Computed values

Q: What does HSE06 give for monoclinic Cs2 O5 Ti2 in C2/m, monoclinic (remark: doubtful: it includes the strain energy of another functional's geometry)?
A: The formation energy is -2.8 eV atom⁻¹.

Q: What does HSE06 give for orthorhombic Cr1 H5 K1 Rb1 in Pmmm, orthorhombic (remark: not the ground state)?
A: The formation energy is -0.2 eV atom⁻¹.

Task: estimate the LDA result for trigonal Ag1 F6 Na1 Ti1 in P312, trigonal.
Answer: formation energy -2.9 eV atom⁻¹

Q: What does PBEsol give for rhombohedral Pt1 Sr2 Zn1 in R3m, rhombohedral?
A: The formation energy is -0.6 eV atom⁻¹.

Task: estimate the TM result for hexagonal C1 In1 Mo1 Ti1 in P6_3mc, hexagonal.
Answer: formation energy -0.5 eV atom⁻¹

When Bi2SeO5 (Aem2) is measured, the formation enthalpy is -902.5 kJ/mol (298.15 K, determinations scatter widely, none recommended, solution calorimetry).
Q: What does HSE06+D3(BJ) give for α-Bi2SeO5?
A: The formation energy is -1.1 eV atom⁻¹.

Q: What does r2SCAN give for orthorhombic Ca1 Mg2 Se3 in Immm, orthorhombic?
A: The formation energy is -1.7 eV atom⁻¹.

Task: estimate the HSE06 result for rhombohedral Br6 Li2 Ru1 in R-3, rhombohedral (remark: doubtful: it includes the strain energy of another functional's geometry).
Answer: formation energy -1.0 eV atom⁻¹

Q: What does PBEsol give for trigonal N2 Si1 Zn1 in P3m1, trigonal?
A: The formation energy is -0.6 eV atom⁻¹.

Task: estimate the r2SCAN result for monoclinic Mg1 Na2 Te4 Zr1 in P2/m, monoclinic.
Answer: formation energy -1.1 eV atom⁻¹

Task: estimate the rVV10 result for monoclinic Ca2 H1 N2 in C2/c, monoclinic (remark: doubtful: it includes the strain energy of another functional's geometry).
Answer: formation energy -0.7 eV atom⁻¹

Q: What does PBEsol give for SrMg6In2 in P4/mmm?
A: The formation energy is -0.2 eV atom⁻¹.

Task: estimate the r2SCAN result for cubic Ga1 Mg1 Y1 Zn1 in F-43m, cubic.
Answer: formation energy -0.4 eV atom⁻¹

Task: estimate the LDA result for orthorhombic K3 S2 Se2 V1 in Cmm2, orthorhombic (remark: doubtful: it includes the strain energy of another functional's geometry).
Answer: formation energy -1.0 eV atom⁻¹

Q: What does MACE-MPA-0 (machine-learned potential) give for trigonal Cd2 Hg2 Se1 Te3 in P3m1, trigonal?
A: The formation energy is -0.3 eV atom⁻¹.

Q: What does GAM give for tetragonal Ag4 Ge1 Pd4 in I4/mmm, tetragonal?
A: The formation energy is -0.1 eV atom⁻¹.